Computed values

| compound | symmetry | theory | density ρ [g/cm3] | formation energy with respect to competing phases [meV per atom] | cohesive energy [eV atom⁻¹] | density of states at the Fermi level [per eV per atom] |
|---|---|---|---|---|---|---|
| SrScNi | Cmcm | DFT (r2SCAN) | 3.92 | 148 | 3.65 | 1.00 |